HSE06 on r2SCAN geometries gives an O atom (bonded to 3 Ga at 1.85 to 1.99 Å) in non-crystalline InGaZnO4 formed by cooling at 270 kelvin per picosecond (non-defective cell, melt-quench realization 6) (remark: such values missed their lab check; a learned potential made the glass) a nuclear quadrupole coupling constant C_Q of ¹⁷O of 3.98 MHz.

HSE06 on r2SCAN geometries predicts that an O atom (bonded to 2 In and 1 Ga; to 2 In and 2 Ga without the defect; 3.84 Å from the defect) at an O vacancy holding two H (charge +2; as one H on metal and a hydroxyl; the missing O was bonded to 1 In and 2 Ga; nearest metals Ga at 1.8 Å, In at 2.1 Å, Ga at 2.2 Å, In at 3.3 Å and Ga at 3.6 Å) in a-InGaO (In:Ga = 1:2) (remark: such values missed their lab check; a learned potential made the glass; the structure isn't a minimum in HSE06) has a nuclear quadrupole coupling constant C_Q of ¹⁷O of 6.53 MHz.

r2SCAN with semicore states gives an O atom (bonded to 1 In and 3 Zn at 1.98 to 2.08 Å) in amorphous indium gallium zinc oxide with an atomic ratio of In:Ga:Zn = 4:2:3 (non-defective cell, melt-quench realization 2) (remark: such values missed their lab check; a learned potential made the glass; the sign means little, as η is near 1) a nuclear quadrupole coupling constant C_Q of ¹⁷O of 2.26 MHz.

r2SCAN meta-GGA predicts that an O atom (bonded to 1 In, 1 Ga and 2 Zn at 1.87 to 2.17 Å) in amorphous indium gallium zinc oxide with an atomic ratio of In:Ga:Zn = 1:1:4 (non-defective cell, melt-quench realization 2) (remark: such values missed their lab check; a learned potential made the glass) has a nuclear quadrupole coupling constant C_Q of ¹⁷O of 2.24 MHz and an EFG tensor asymmetry of 0.46.